DFT results

solid Hf(C5H5)2(CH3Se)2 (CH3Se has SMILES C[Se-]), molecular crystal, P41212, Z = 4 (primitive cell) / r2SCAN-D4//rev-vdW-DF2 (remark: the same calculation in rev-vdW-DF2 missed its lab check on differences between like compounds; melting and decomposition are ignored; this method overstates metal-organics' vapor pressures, on average over tenfold) / base-10 logarithm of the vapor pressure in Pa at 25 °C -2.8 / base-10 logarithm of the vapor pressure in Pa at 150 °C 2.7 / base-10 logarithm of the vapor pressure in Pa at 200 °C 4.1 / base-10 logarithm of the vapor pressure in Pa at 250 °C 5.1 / temperature giving 1 Torr saturation vapor pressure over the solid 405 K
solid Cu(C4H2Cl6N3)2 (C4H2Cl6N3 has SMILES N=C(N=C([NH-])C(Cl)(Cl)Cl)C(Cl)(Cl)Cl), molecular crystal, sp. gr. P1̄, Z(primitive) = 1 / r2SCAN+rVV10//rev-vdW-DF2 (remark: the same calculation in rev-vdW-DF2 missed its lab check on differences between like compounds; melting and decomposition are ignored; a very soft mode may overstate the entropy and pressure) / base-10 logarithm of the vapor pressure in Pa at 25 °C -12.2 / base-10 logarithm of the vapor pressure in Pa at 200 °C -0.6 / base-10 logarithm of the vapor pressure in Pa at 250 °C 1.2 / base-10 logarithm of the vapor pressure in Pa at 300 °C 2.8 / temperature giving 1 Torr saturation vapor pressure over the solid 551 K